[DD-RSH-CAM with spin-orbit coupling] Li7Mg2Ga7O16 [P2/m]: calculated electronic band gap = 7.3 eV
[r²SCAN+rVV10] RaCuN (100) surface [Cmcm]: E_vac − EF = 2.5 eV
[B3LYP-D3(BJ) energies with OrbMol vibrations in transition-state theory] SiH2(N1CCCCC1)2, 100 °C: log₁₀(selectivity for oxide) = 9.44
[r²SCAN+rVV10] TlCu3O2 [P-3m1]: net magnetic moment μ = 0.0 μB per atom